Task: estimate the r2SCAN+rVV10 result for the band of the C-C stretch of CH2 bonded to two C (mixed with the bend of CH bonded to two C and Ru; one mode per cell) at the reacting site after the step Ru(chd)(CO)3 → Ru(chd)(CO)2* + CO (chd = 1,3-cyclohexadiene) on α-cristobalite SiO2(101) slab bearing 4.9 single silanols (≡Si-OH) per square nanometer of surface (in-plane cell area of 1.6 nm²) (remark: not checked against measurements; the product may have lower forms).
Answer: surface-normal component of the infrared intensity per cell 0.2 km/mol